Calculations on gaseous InH(OiPr)⁻ (anion of: hydrido(isopropoxo)indium) with ωB97M-V//ωB97X-D3(BJ) yield a spin multiplicity of the ground state of 1. With ωB97M-V//ωB97X-D3(BJ), we obtain for gaseous V(O)H⁻ (anion of: hydridooxovanadium) a spin multiplicity of the ground state of 4. With ωB97M-V//ωB97X-D3(BJ), we obtain for gaseous AlMe(PH3) (name: methyl(phosphine)aluminium) a spin multiplicity of the ground state of 1. With ωB97M-V//ωB97X-D3(BJ), we obtain for gaseous RuF5 (name: ruthenium pentafluoride) a spin multiplicity of the ground state of 4. Calculations on gaseous NiH(dmap) (name: (1-dimethylamino-2-propoxo)hydridonickel) with ωB97M-V//ωB97X-D3(BJ) yield a spin multiplicity of the ground state of 3. Calculations on gaseous Sn(SH) (name: (sulfanyl)tin) with ωB97M-V//ωB97X-D3(BJ) yield a spin multiplicity of the ground state of 2. Calculations on gaseous Bi(OH) (name: hydroxobismuth) with ωB97M-V//ωB97X-D3(BJ) yield a spin multiplicity of the ground state of 3. With ωB97M-V//ωB97X-D3(BJ), we obtain for gaseous CoHCl2 (name: dichlorohydridocobalt) a spin multiplicity of the ground state of 3. Calculations on gaseous Co(NH2NH)Cp with ωB97M-V//ωB97X-D3(BJ) yield a ground-state spin multiplicity of 2. With ωB97M-V//ωB97X-D3(BJ), we obtain for gaseous RuH(CO)2⁺ (cation of: dicarbonylhydridoruthenium) a spin multiplicity of the ground state of 1. With ωB97M-V//ωB97X-D3(BJ), we obtain for gaseous BOF2⁺ (cation of: difluorooxoboron) a spin multiplicity of the ground state of 3. With ωB97M-V//ωB97X-D3(BJ), we obtain for gaseous IrHF2 (name: difluorohydridoiridium) a spin multiplicity of the ground state of 3. Calculations on gaseous PdOF⁺ (cation of: fluorooxopalladium) with ωB97M-V//ωB97X-D3(BJ) yield a spin multiplicity of the ground state of 3. With ωB97M-V//ωB97X-D3(BJ), we obtain for gaseous TaMeCl3⁺ (cation of: trichloro(methyl)tantalum) a spin multiplicity of the ground state of 1. Calculations on gaseous FeBr2 with ωB97M-V//PBE0-D3(BJ) yield a ground-state spin multiplicity of 5. Calculations on gaseous Si(CH3)2(N(CH3)2)(N(CH2)(CH3)) with ωB97M-V//ωB97X-D3(BJ) yield a ground-state spin multiplicity of 2. Calculations on gaseous ReO2H⁻ (anion of: hydridodioxorhenium) with ωB97M-V//ωB97X-D3(BJ) yield a spin multiplicity of the ground state of 2. With ωB97M-V//PBE0-D3(BJ), we obtain for gaseous RuCl2 (remark: spin-orbit coupling is treated only roughly) a ground-state spin multiplicity of 5. Calculations on gaseous Ag(thd) (thd: 2,2,6,6-tetramethyl-3,5-heptanedionato) with ωB97M-V//PBE0-D3(BJ) yield a ground-state spin multiplicity of 1. Calculations on gaseous MoOCl(OiPr)⁻ (anion of: chloro(isopropoxo)oxomolybdenum) with ωB97M-V//ωB97X-D3(BJ) yield a spin multiplicity of the ground state of 2. With ωB97M-V//ωB97X-D3(BJ), we obtain for gaseous WOCl2 a ground-state spin multiplicity of 3. With ωB97M-V//ωB97X-D3(BJ), we obtain for gaseous CoOI2⁻ (anion of: diiodooxocobalt) a spin multiplicity of the ground state of 5. With ωB97M-V//ωB97X-D3(BJ), we obtain for gaseous TiH⁻ (anion of: titanium monohydride) a spin multiplicity of the ground state of 3. With ωB97M-V//ωB97X-D3(BJ), we obtain for gaseous W(CO)4(N2)⁻ (anion of: tetracarbonyl(dinitrogen)tungsten) a spin multiplicity of the ground state of 2. With ωB97M-V//ωB97X-D3(BJ), we obtain for gaseous MnCl3⁺ (rearranged, cation of: manganese trichloride) a spin multiplicity of the ground state of 6. Calculations on gaseous OsOCl2 (name: dichlorooxoosmium) with ωB97M-V//ωB97X-D3(BJ) yield a spin multiplicity of the ground state of 1. Calculations on gaseous TiCl(NH2)2⁺ (cation of: diamidochlorotitanium) with ωB97M-V//ωB97X-D3(BJ) yield a spin multiplicity of the ground state of 1. With ωB97M-V//ωB97X-D3(BJ), we obtain for gaseous Ru(cyclo[C(C(CH3)2)CHCHC(CH3)CHCH])(tmm) (tmm: trimethylenemethane) a ground-state spin multiplicity of 2. With ωB97M-V//ωB97X-D3(BJ), we obtain for gaseous AlMeBr⁻ (anion of: bromo(methyl)aluminium) a spin multiplicity of the ground state of 1. Calculations on gaseous CoHI(CO)3 with ωB97M-V//ωB97X-D3(BJ) yield a ground-state spin multiplicity of 2. With ωB97M-V//ωB97X-D3(BJ), we obtain for gaseous Cu(OH)2⁻ (anion of: dihydroxocopper) a spin multiplicity of the ground state of 1. With ωB97M-V//ωB97X-D3(BJ), we obtain for gaseous Mo(C2H4)(CO)2⁺ (cation of: dicarbonyl(ethylene)molybdenum) (remark: a ground state's spin is unsure) a spin multiplicity of the ground state of 2.